DFT results

| formula | case | theory | remark | trap energy E$_T$ − E$_V$ for the +2/0 transition, with respect to the Si$_{0.75}$Ge$_{0.25}$ valence band [eV] |
|---|---|---|---|---|
| regular Si-Si bond site in the near-interface region of SiO$_2$ on (001)-oriented Si$_{0.75}$Ge$_{0.25}$ pseudomorphically strained to Si | in the Si$_{0.75}$Ge$_{0.25}$, 1.5 Å away from interface 1 | r²SCAN | one site in one model; one charge is only metastable; the same calculation in HSE06 missed its lab check | -1.05 |